At the PET-OMat-S (machine-learned potential) level, SnSi5C6 (space group R3) (-2.25% uniaxial strain along [1-100]) shows a strain-induced change in total energy of 7.369 meV per atom and a uniaxial normal stress (compression negative) of -9.398 GPa. At the PET-OMat-S+D3(BJ) (machine-learned potential) level, WSTe (space group No. 187) (+3% uniaxial strain along [1-100], other dimensions held) shows a strain-induced change in total energy of 10.21 meV per atom and a uniaxial normal stress (compression negative) of 4.904 GPa. According to PBE, InGaO<sub>3</sub> (space group No. 155) (+1.5% shear strain between [0001] and [1-100]) has a strain-induced change in total energy of 0.438 meV per atom and a stress in shear of 0.897 GPa. At the PET-OMat-S (machine-learned potential) level, NiCu<sub>2</sub>Al (space group No. 10) (+1% biaxial strain in the (001) plane, other dimensions held) shows a strain-induced change in total energy of 2.620 meV per atom and an average of the two in-plane principal stresses (tension taken as positive) of 3.392 GPa.